Simulation summary

Nb₆MoMn (I4/mmm), (101) surface, top layer half a plane of Nb, then Nb, Nb and Mo
functional: r2SCAN
work function: 3.9 eV

BeGeSb₂ (I4̄2d), (101) surface, top layer Sb, then Be and, on the other side, top layer Be, then Sb
functional: r2SCAN+rVV10
mean surface energy: 0.99 J/m²
mean tensile surface stress averaged over directions: 1.2 N/m

Li6NBr3 (Ibca), interstitial Br, in the growth that favours it most
functional: r2SCAN with HSE06 band edges
formation energy with Fermi level in mid gap: 2.69 eV

ordered In₀.₇₅Ga₀.₂₅P (P4̄3m), Sn_In center, in the growth that favours it most
functional: r2SCAN with HSE06 band edges
formation energy with Fermi level at valence band top (charge +1): -0.84 eV
formation energy with Fermi level at valence band top (charge 0): 0.72 eV

wurtzite BeO (P63mc), (21-30) surface, ending in BeO over BeO, from the bulk band edges
functional: r2SCAN
ionization energy: 7.6 eV

α-quartz silica, Al_Si-Naᵢ pair
functional: HSE06
binding energy (positive if they attract) (Fermi level at the valence band's top): 0.17 eV
binding energy (positive if they attract) (Fermi level at mid-gap): 1.22 eV
binding energy (positive if they attract) (between neutral defects): 7.30 eV

CuAu-I ordered InGaAs2 (P-4m2), Si on In's site next to a vacancy of Ga, an ordered alloy
functional: r2SCAN
remark: Si_In–v_Ga can rearrange into a lower defect
transition level above valence band (-1/-2): 0.24 eV

ordered Cd₀.₂Zn₀.₈O (I4̄m2), (1110) surface, top layer CdZn₄O₅, then CdZn₄O₅, from the bulk band edges
functional: r2SCAN
electron affinity: 5.2 eV